Simulation summary

skutterudite RhP3 | r2SCAN | volumetric mass density: 5.03 g/cm^3 | ΔE vs. competing phases: -112 meV/atom | cohesive energy of the solid: 4.57 eV atom⁻¹ | D(EF): 0.05 per eV per atom; vs measured: density 5.16 g/cm³ (CoAs3 type)
Ni4S3Br2 (space group R-3m) | r²SCAN+rVV10 | volumetric mass density: 5.40 g/cm^3 | ΔE vs. competing phases: 24 meV/atom | cohesive energy of the solid: 4.08 eV atom⁻¹
BeVGe (space group P63/mmc, hexagonal) | r2SCAN | volumetric mass density: 5.95 g/cm^3 | ΔE vs. competing phases: 118 meV/atom | cohesive energy of the solid: 4.30 eV atom⁻¹ | D(EF): 0.16 per eV per atom
Hg3O2Cl2 (space group P21/c) | r2SCAN | volumetric mass density: 8.43 g/cm^3 | ΔE vs. competing phases: 9 meV/atom | cohesive energy of the solid: 1.96 eV atom⁻¹; vs measured: density 8.53 g/cm³ (black monoclinic)